Simulation summary

Q: What does r2SCAN give for In4PdIrSr2 (Amm2, no. 38)?
A: The electrons per atom (filled shells, Ir 5d) is 8.3, the band centre from the Fermi level (filled shells, Ir 5d) is -2.10 eV, the electrons per atom (filled shells, Pd 4d) is 9.4, the band centre from the Fermi level (filled shells, Pd 4d) is -3.18 eV, the electrons per atom (filled shells, In 5s) is 1.3 and the band centre from the Fermi level (filled shells, In 5s) is -5.65 eV.

Task: estimate the r²SCAN+U result for Cr3Mn5Li3O16 (Cm, no. 8).
Answer: mean Bader charge (Li) 0.90 e, mean Bader charge (Mn) 1.99 e, mean Bader charge (Cr) 1.86 e and mean Bader charge (O) -1.14 e

Task: estimate the r²SCAN+rVV10 result for Ba2AgSe3 (Cmcm).
Answer: reflectance (450 nm) 18 %, reflectance (550 nm) 12 %, reflectance (633 nm) 8 % and reflectance (650 nm) 8 %

Task: estimate the r2SCAN result for ordered Hf0.75Zr0.25Fe (P4/mmm, no. 123).
Answer: volume 15.6 Å³ per atom